First-principles data

We ran finite-field PBEsol on those unreacted O-H bonds that were held in place (3 per cell) around the step O-SiMe3* + SiCl4 → O-SiCl3* + SiMe3Cl (earlier: SiMe3(NMe2) binds at O-H and loses NMe2 as HNMe2) on (101) surface of α-cristobalite SiO2 with 4.9 Q³ silanols/nm² (lateral cell size 1.6 nm²) (remark: not checked against measurements; each bond is taken as a local mode) and found that its total infrared stretching intensity before the reaction step, polarised perpendicular to the surface is 24 km/mol.
When those unreacted O-H bonds that were held in place (3 per cell) around the step O-H* + HfCl4 → O-HfCl3* + HCl on OH-terminated wurtzite ZnO(0001) (5.6 bridging OH nm⁻²) (lateral cell size 1.1 nm²) is calculated with finite-field PBEsol (remark: not checked against measurements; the slab has an unscreened polarization field; an H has crossed to another group in this method; each bond is taken as a local mode), the total infrared stretching intensity before the reaction step, polarised perpendicular to the surface is 5 km/mol.
When those unreacted Si-H bonds that were held in place (9 per cell) around the step H2O(g) → OH* + H* (at two bonded surface atoms (bare Si and bare Si)) on Si(110) surface with all other sites capped by H (lateral cell size 1.3 nm²) is calculated with finite-field PBEsol (remark: not checked against measurements; each bond is taken as a local mode), the total infrared stretching intensity before the reaction step, polarised perpendicular to the surface is 65 km/mol.